Rh thermal ALD on the Rh(211) surface with Rh(acac)3 as the precursor and HCOOH as the co-reactant, doses: 10 Pa for 2 s then 100 Pa for 10 s, with 5 s purges, acac: acetylacetonate / a mean-field microkinetic model on rev-vdW-DF2 (worse than guessing on published processes) (remark: this model missed its lab check; every site acts as a step edge in the model; the model has no sink for the precursor's carbon, so any that stays limits growth; self-limited growth) / net number of Rh atoms deposited per unit area per cycle at 400 °C: 0.91 atoms/nm²